DFT results

non-crystalline SiO2 carrying 4.1 OH per nm² of surface, C atom (in a molecule with no bond to the surface; bonded to 2 H and 2 C) of intact adsorbed EtCOOH, adsorption density 0.69 nm⁻² by PBEsol ΔSCF on r²SCAN+rVV10 geometries (remark: not checked against measurements; one small patch, and a learned potential made the glass; the surface is metastable, as it has a lower form) => core-level C 1s binding-energy shift (relative to C bonded to 2 H and 2 C in gaseous EtCOOH) -0.92 eV
non-crystalline Al2O3 carrying 7.2 OH per nm² of surface, C atom (bonded to 2 H, C and Al; C-C 1.54 Å, C-Al 2.02 Å) of intact adsorbed AlEt3, adsorption density 0.90 nm⁻² by HSE06 ΔSCF on r²SCAN+rVV10 geometries (remark: not checked against measurements; one small patch, and a learned potential made the glass; the surface is metastable, as it has a lower form) => C 1s CLS (ref. C bonded to 2 H, C and Al in AlEt3 gas) -1.26 eV
bare Si(100) slab with p(2×2) dimer buckling, C atom (bonded to 3 H and F) of intact adsorbed CH3F, adsorption density 0.85 nm⁻² by HSE06 ΔSCF on r²SCAN+rVV10 geometries (remark: not checked against measurements; less sure, as electrons probably drifted into a level that the hole pulls down) => C 1s BE shift from the gas-phase CH3F value for C with bonds to 3 H and F -1.02 eV
β-Si3N4(0001) with 6.0 F and 6.0 NH per nm², C atom (in C4H12HfO4; bonded to 3 H and O; C-O 1.45 Å) of reacted Hf(OMe)4 (turned into C4H12FHfO4 (with F from the slab, on Si)), coverage 0.67 per nm² by r²SCAN ΔSCF on r²SCAN+rVV10 geometries (remark: not checked against measurements; other products may be lower) => C 1s core-level shift vs. C bonded to 3 H and O in gaseous hafnium tetramethoxide -0.04 eV, initial-state part of the C 1s shift (relative to C bonded to 3 H and O in gaseous Hf(OMe)4) 1.24 eV, final-state (screening) part of the C 1s shift (relative to C bonded to 3 H and O in gaseous Hf(OMe)4) -1.28 eV